## Rh2CrGe [Fm-3m]
r²SCAN results
number of electrons in occupied 4d states per Rh atom: 8.4
band center ε_4d − EF of occupied Rh states: -3.25 eV
number of electrons in occupied 3d states per Cr atom: 4.9
band center ε_3d − EF of occupied Cr states: -1.98 eV
number of electrons in occupied 4s states per Ge atom: 1.4
band center ε_4s − EF of occupied Ge states: -9.98 eV

## TiVB [Cmcm]
r²SCAN results
number of electrons in occupied 3d states per Ti atom: 2.9
band center ε_3d − EF of occupied Ti states: -1.92 eV
number of electrons in occupied 3d states per V atom: 3.8
band center ε_3d − EF of occupied V states: -1.56 eV
number of electrons in occupied 2p states per B atom: 2.7
band center ε_2p − EF of occupied B states: -3.60 eV

## trigonal UPdPbO₆ [P3̄1c, no. 163]
r²SCAN results
number of electrons in occupied 6d states per U atom: 1.7
normalized first moment of the occupied U 6d projected density of states about the VBM: -4.05 eV
number of electrons in occupied 5f states per U atom: 2.5
normalized first moment of the occupied U 5f projected density of states about the VBM: -2.31 eV
number of electrons in occupied 2p states per O atom: 4.6
normalized first moment of the occupied O 2p projected density of states about the VBM: -2.94 eV

## orthorhombic CoY₅Te₂ [Pnma, no. 62]
r2SCAN+rVV10 results
number of electrons in occupied 4d states per Y atom: 2.2
band center ε_4d − EF of occupied Y states: -1.91 eV
number of electrons in occupied 3d states per Co atom: 7.8
band center ε_3d − EF of occupied Co states: -1.96 eV
number of electrons in occupied 5s states per Te atom: 1.6
band center ε_5s − EF of occupied Te states: -12.79 eV

## Sn2Se2S [Immm]
r2SCAN+rVV10 results
number of electrons in occupied 5s states per Sn atom: 1.6
band center ε_5s − EF of occupied Sn states: -6.87 eV
number of electrons in occupied 5p states per Sn atom: 1.9
number of electrons in occupied 4p states per Se atom: 4.4
band center ε_4p − EF of occupied Se states: -3.23 eV
number of electrons in occupied 3p states per S atom: 4.6

## monoclinic Zr₄Hf₃P₈ [C2/m, no. 12]
r²SCAN results
number of electrons in occupied 5d states per Hf atom: 3.0
number of electrons in occupied 4d states per Zr atom: 3.0
number of electrons in occupied 3p states per P atom: 3.8
band center ε_3p − EF of occupied P states: -3.70 eV

## C4H21NO6 [P21/m]
r2SCAN+rVV10 results
number of electrons in occupied 2p states per N atom: 3.7
normalized first moment of the occupied N 2p projected density of states about the VBM: -3.83 eV

## triclinic KCuS₂O₈ [P1̄, no. 2]
r²SCAN results
number of electrons in occupied 2p states per O atom: 4.8
normalized first moment of the occupied O 2p projected density of states about the VBM: -2.91 eV

## tetragonal NbCu₂NdBa₂O₈ [P4/mmm, no. 123]
r2SCAN+U results
number of electrons in occupied 4d states per Nb atom: 2.6
normalized first moment of the occupied Nb 4d projected density of states about the VBM: -4.26 eV
number of electrons in occupied 2p states per O atom: 5.1
normalized first moment of the occupied O 2p projected density of states about the VBM: -2.42 eV

## Au2Br3Cl [P-1]
r2SCAN+rVV10 results
number of electrons in occupied 5d states per Au atom: 9.4
normalized first moment of the occupied Au 5d projected density of states about the VBM: -3.52 eV
number of electrons in occupied 4p states per Br atom: 5.2
normalized first moment of the occupied Br 4p projected density of states about the VBM: -3.01 eV
number of electrons in occupied 3p states per Cl atom: 5.4
normalized first moment of the occupied Cl 3p projected density of states about the VBM: -2.64 eV

## tetragonal InRh₂Mg₂Sc₅ [P4/mbm, no. 127]
r²SCAN results
number of electrons in occupied 5p states per In atom: 2.9
band center ε_5p − EF of occupied In states: -1.97 eV

## monoclinic RbGaBP₂O₉H [P2₁/c, no. 14]
r²SCAN results
number of electrons in occupied 1s states per H atom: 0.3
normalized first moment of the occupied H 1s projected density of states about the VBM: -6.81 eV
number of electrons in occupied 2p states per B atom: 1.1
normalized first moment of the occupied B 2p projected density of states about the VBM: -6.60 eV
number of electrons in occupied 3p states per P atom: 1.1
normalized first moment of the occupied P 3p projected density of states about the VBM: -5.22 eV

## rhombohedral Zn₄TeSe₃ [R3m, no. 160]
r2SCAN+rVV10 results
number of electrons in occupied 4p states per Se atom: 5.2
normalized first moment of the occupied Se 4p projected density of states about the VBM: -3.30 eV

## Ti3Sn5S12 [Pm]
r2SCAN+rVV10 results
number of electrons in occupied 3d states per Ti atom: 2.5
normalized first moment of the occupied Ti 3d projected density of states about the VBM: -3.19 eV
number of electrons in occupied 5s states per Sn atom: 1.7
normalized first moment of the occupied Sn 5s projected density of states about the VBM: -5.77 eV
number of electrons in occupied 5p states per Sn atom: 1.8
number of electrons in occupied 3p states per S atom: 4.6

## orthorhombic Sn₃Ga₄Au₄ [Immm, no. 71]
r²SCAN results
number of electrons in occupied 5s states per Sn atom: 1.7
band center ε_5s − EF of occupied Sn states: -6.47 eV
number of electrons in occupied 5p states per Sn atom: 2.3
band center ε_5p − EF of occupied Sn states: -3.64 eV

## PdSnSe4 [P2/m]
r2SCAN+rVV10 results
number of electrons in occupied 4d states per Pd atom: 8.7
band center ε_4d − EF of occupied Pd states: -4.19 eV
number of electrons in occupied 5s states per Sn atom: 1.3
band center ε_5s − EF of occupied Sn states: -8.10 eV
number of electrons in occupied 5p states per Sn atom: 2.1
number of electrons in occupied 4p states per Se atom: 4.3

## orthorhombic MgCuLiS₂ [Pccm, no. 49]
r²SCAN results
number of electrons in occupied 3d states per Cu atom: 9.7
normalized first moment of the occupied Cu 3d projected density of states about the VBM: -1.45 eV
number of electrons in occupied 3p states per S atom: 5.2
normalized first moment of the occupied S 3p projected density of states about the VBM: -2.60 eV

## monoclinic KHfCO₇P [P2₁, no. 4]
r²SCAN results
number of electrons in occupied 3p states per P atom: 1.0
normalized first moment of the occupied P 3p projected density of states about the VBM: -5.59 eV
number of electrons in occupied 2p states per O atom: 4.9
normalized first moment of the occupied O 2p projected density of states about the VBM: -2.89 eV

## monoclinic Ga₂CaSiO₆ [C2/c, no. 15]
r²SCAN results
number of electrons in occupied 4s states per Ga atom: 0.5
normalized first moment of the occupied Ga 4s projected density of states about the VBM: -5.80 eV
number of electrons in occupied 4p states per Ga atom: 0.8
normalized first moment of the occupied Ga 4p projected density of states about the VBM: -3.47 eV
number of electrons in occupied 3p states per Si atom: 0.9
normalized first moment of the occupied Si 3p projected density of states about the VBM: -4.36 eV

## orthorhombic Zn₅La₂Ge₃ [Ibam, no. 72]
r²SCAN results
number of electrons in occupied 5d states per La atom: 2.5
band center ε_5d − EF of occupied La states: -2.98 eV
number of electrons in occupied 4f states per La atom: 0.2
band center ε_4f − EF of occupied La states: -1.74 eV
number of electrons in occupied 3d states per Zn atom: 9.9
band center ε_3d − EF of occupied Zn states: -7.99 eV

## monoclinic V₂CrLiO₇ [C2, no. 5]
r2SCAN+U results
number of electrons in occupied 3d states per Cr atom: 4.0
normalized first moment of the occupied Cr 3d projected density of states about the VBM: -2.44 eV
number of electrons in occupied 3d states per V atom: 2.9
normalized first moment of the occupied V 3d projected density of states about the VBM: -4.33 eV
number of electrons in occupied 2p states per O atom: 4.8
normalized first moment of the occupied O 2p projected density of states about the VBM: -3.38 eV

## trigonal CdMgSe₂ [P3m1, no. 156]
r2SCAN+rVV10 results
number of electrons in occupied 4d states per Cd atom: 10
normalized first moment of the occupied Cd 4d projected density of states about the VBM: -7.92 eV
number of electrons in occupied 4p states per Se atom: 5.3
normalized first moment of the occupied Se 4p projected density of states about the VBM: -1.88 eV

## Co2O(AsO4) [Pnnm]
r2SCAN+U results
number of electrons in occupied 3d states per Co atom: 7.1
normalized first moment of the occupied Co 3d projected density of states about the VBM: -3.37 eV
number of electrons in occupied 4s states per As atom: 0.5
normalized first moment of the occupied As 4s projected density of states about the VBM: -10.05 eV
number of electrons in occupied 4p states per As atom: 1.2
normalized first moment of the occupied As 4p projected density of states about the VBM: -6.21 eV

## fergusonite NbLuO₄ [C2/c, no. 15]
r²SCAN results
number of electrons in occupied 5d states per Lu atom: 1.1
normalized first moment of the occupied Lu 5d projected density of states about the VBM: -3.05 eV
number of electrons in occupied 4f states per Lu atom: 14
normalized first moment of the occupied Lu 4f projected density of states about the VBM: -1.63 eV
number of electrons in occupied 4d states per Nb atom: 2.5
normalized first moment of the occupied Nb 4d projected density of states about the VBM: -3.56 eV

## orthorhombic Fe₁₀Sr₁₀O₂₇ [Pmm2, no. 25]
r2SCAN+U results
number of electrons in occupied 3d states per Fe atom: 5.7
band center ε_3d − EF of occupied Fe states: -5.77 eV
number of electrons in occupied 2p states per O atom: 5.2
band center ε_2p − EF of occupied O states: -2.89 eV

## monoclinic LaBaBS₄ [P2₁/m, no. 11]
r²SCAN results
number of electrons in occupied 3p states per S atom: 4.8
normalized first moment of the occupied S 3p projected density of states about the VBM: -2.11 eV

## Tb2Pd2In [P4/mbm]
r²SCAN results
number of electrons in occupied 5p states per In atom: 2.3
band center ε_5p − EF of occupied In states: -2.17 eV

## orthorhombic CuRh₂Ca₂ [Immm, no. 71]
r²SCAN results
number of electrons in occupied 4d states per Rh atom: 8.7
band center ε_4d − EF of occupied Rh states: -2.24 eV
number of electrons in occupied 3d states per Cu atom: 9.8
band center ε_3d − EF of occupied Cu states: -2.83 eV

## Y3Mn2Ga9 [Immm]
r²SCAN results
number of electrons in occupied 4d states per Y atom: 2.2
band center ε_4d − EF of occupied Y states: -2.67 eV
number of electrons in occupied 3d states per Mn atom: 5.7
band center ε_3d − EF of occupied Mn states: -2.83 eV
number of electrons in occupied 4s states per Ga atom: 1.0
band center ε_4s − EF of occupied Ga states: -7.23 eV

## hexagonal CuPrSi [P6₃/mmc, no. 194]
r²SCAN results
number of electrons in occupied 5d states per Pr atom: 2.1
band center ε_5d − EF of occupied Pr states: -2.37 eV
number of electrons in occupied 3d states per Cu atom: 9.7
band center ε_3d − EF of occupied Cu states: -3.35 eV
number of electrons in occupied 3p states per Si atom: 3.3
band center ε_3p − EF of occupied Si states: -2.20 eV

## hexagonal Cu₃P [P6₃cm, no. 185]
r²SCAN results
number of electrons in occupied 3d states per Cu atom: 9.7
band center ε_3d − EF of occupied Cu states: -3.75 eV
number of electrons in occupied 3p states per P atom: 4.3
band center ε_3p − EF of occupied P states: -5.32 eV

## rhombohedral In₃Rh₂Ti₂ [R3̄m, no. 166]
r²SCAN results
number of electrons in occupied 3d states per Ti atom: 2.8
band center ε_3d − EF of occupied Ti states: -1.99 eV
number of electrons in occupied 4d states per Rh atom: 8.3
band center ε_4d − EF of occupied Rh states: -3.07 eV
number of electrons in occupied 5s states per In atom: 1.0
band center ε_5s − EF of occupied In states: -6.66 eV